Simulation summary

## LuBiO3 in R3c
BSE on r²SCAN results
O K-edge XLD: 0.54 Mb
energy of the first O K-edge peak below the conduction band minimum (BSE): 0.3 eV

## ZnTa2O6 in P42/mnm
BSE on r²SCAN results
O K-edge XLD: 0.53 Mb
energy of the first O K-edge peak below the conduction band minimum (BSE): 0.6 eV

## Rb<sub>2</sub>Al<sub>2</sub>Sb<sub>2</sub>O<sub>7</sub> in P-3m1
BSE on r²SCAN results
O K-edge XLD: 2.01 Mb
energy of the first O K-edge peak below the conduction band minimum (BSE): 1.9 eV

## Sr6Y2Al4O15 in C2
BSE on r²SCAN results
O K-edge XLD: 1.54 Mb
energy of the first O K-edge peak below the conduction band minimum (BSE): 0.5 eV

## Zn<sub>3</sub>Sb<sub>2</sub>O<sub>8</sub> in P2<sub>1</sub>/c
BSE on r²SCAN results
O K-edge XLD: 4.82 Mb
energy of the first O K-edge peak below the conduction band minimum (BSE): 0.6 eV

## sodium aurate (NaAuO<sub>2</sub>) in Cmcm
BSE on r²SCAN results
O K-edge XLD: 5.48 Mb
energy of the first O K-edge peak below the conduction band minimum (BSE): 1.8 eV

## La2O2Te in I4/mmm
BSE on r²SCAN results
O K-edge XLD: 1.12 Mb
energy of the first O K-edge peak below the conduction band minimum (BSE): -0.6 eV

## silver titanate (Ag<sub>2</sub>TiO<sub>3</sub>) in C2/c
BSE on r²SCAN results
O K-edge XLD: 1.81 Mb
energy of the first O K-edge peak below the conduction band minimum (BSE): -0.2 eV

## calcium orthovanadate (Ca<sub>3</sub>V<sub>2</sub>O<sub>8</sub>) in C2/m
BSE on r²SCAN results
O K-edge XLD: 2.77 Mb
energy of the first O K-edge peak below the conduction band minimum (BSE): 2.8 eV

## NOF in P21/m
BSE on r²SCAN results
O K-edge XLD: 14.20 Mb
energy of the first O K-edge peak below the conduction band minimum (BSE): 6.9 eV

## La2CoGaO6 in C2/m
BSE on r²SCAN results
O K-edge XLD: 1.28 Mb
energy of the first O K-edge peak below the conduction band minimum (BSE): 1.0 eV

## zircon-type holmium phosphate
BSE on r²SCAN results
O K-edge XLD: 1.25 Mb
energy of the first O K-edge peak below the conduction band minimum (BSE): 0.5 eV